[HISS] monoclinic HfO2 (space group P2_1/c), In substituting for Hf complexed with F substituting for O (In_Hf–F_O), O site type: 3 × Hf at mean 2.08 Å, spin polarization 1 μB at q = +1 and 0 μB at q = 0 (remark: such values missed their lab check): vertical emission energy if radiative (electron capture at charge +1) = 4.27 eV
[LAK on r2SCAN geometries] non-crystalline In-Zn oxide of metal composition In:Zn = 2:1, O atom (bonded to 3 In; 2.69 Å from the defect) at an O vacancy holding two H (charge +2; as one H on metal and a hydroxyl; the missing O was bonded to 4 In; nearest metals In at 1.9 Å, In at 2.4 Å, In at 2.5 Å, In at 2.9 Å and Zn at 3.5 Å) (remark: such values missed their lab check; a learned potential made the glass): quadrupole coupling C_Q of ¹⁷O = 3.97 MHz
[HSE06] cubic SrTiO3 (space group Pm-3m), Ag substituting for Sr (Ag_Sr): distance from the Ag atom to its nearest neighbour, O (charge +3) = 2.02 Å, displacement of the Ag atom from the lattice site (charge +3) = 0.65 Å, distance from the Ag atom to its nearest neighbour, O (charge -1) = 2.70 Å, displacement of the Ag atom from the lattice site (charge -1) = 0.01 Å
[r2SCAN+rVV10] SiH2Cl2 on fluorinated α-Al2O3(0001) with 5.1 nm⁻² terminal F and 5.1 nm⁻² bridging F, undissociated, 0.73 molecules/nm² (remark: at best metastable, as a reacted form is lower in r2SCAN+rVV10): deformation energy of the surface = 0.52 eV, deformation energy of the adsorbate = 0.10 eV, interaction energy of the deformed adsorbate and surface = -1.11 eV, nonlocal dispersion term of the adsorption energy = -0.28 eV, zero-point energy change on adsorption = 0.03 eV, highest harmonic wavenumber of the adsorbate = 2333 cm-1
[HSE06] Ga dangling bond (backed by three N) with Mg in place of the Ga near the interface of Al2SiO5 on GaN(0001), 0.8 Å inside GaN from interface 1, Al2SiO5/GaN on the (0001) Ga face (remark: one site in one model; a hybrid's energy for a metal is a doubtful reference; not checked against measurements): passivation reaction energy (negative if exothermic) exchanging atoms with hcp Mg and α-Ga (Fermi level at mid-gap of GaN) = -0.75 eV
[transition-state theory with Eckart tunneling on r2SCAN-D4//ωB97X-D3(BJ)] gas-phase silylation Ir(acac)(CO)2 + Si2Cl6 → Ir(SiCl3)(CO)2 + SiCl3OC(CH3)(CHC(CH3)(O)), acac: acetylacetonate (remark: not checked against measurements; part of the path wasn't followed, so the barrier may be higher; the pair may be trapped as a complex): log10 of the rate constant in cm³ molecule⁻¹ s⁻¹ (100 °C, high-pressure limit) = -36.3, log10 of the rate constant in cm³ molecule⁻¹ s⁻¹ (200 °C, high-pressure limit) = -32.0, log10 of the rate constant in cm³ molecule⁻¹ s⁻¹ (300 °C, high-pressure limit) = -29.1, log10 of the rate constant in cm³ molecule⁻¹ s⁻¹ (400 °C, high-pressure limit) = -27.1
[r²SCAN] amorphous In-Ga-Zn oxide (In:Ga:Zn = 1:1:2), Zn atom (bonded to 4 O at 1.83 to 2.34 Å), defect-free, quenched sample 7 (remark: such values missed their lab check; a learned potential made the glass): quadrupole coupling C_Q of ⁶⁷Zn = 42.0 MHz, field-gradient asymmetry η = 0.82
[ωB97M-V/SMD//B3LYP-D4 with no outer waters] aqueous [Zr(C2H3O2)(OH)(H2O)5]²⁺, dodecahedral, singlet, ligand bound by 2 carboxyl O; ligand, in any protonation state: acetate: lowest Wiberg bond order from Zr to the ligand's carboxyl O = 0.32, highest Wiberg bond order from Zr to the ligand's carboxyl O = 0.41, Wiberg bond order from Zr to hydroxide = 0.97, lowest Wiberg bond order from Zr to water = 0.35, highest Wiberg bond order from Zr to water = 0.38